We ran PBEsol on a sheet of NbSSe (+1.5% biaxial strain in its plane) (remark: doubtful) and found that its work function φ is 5.7 eV.
We ran PBEsol on a nanosheet of hafnium silicon telluride (biaxially strained in plane by +1%) and found that its work function φ is 4.7 eV.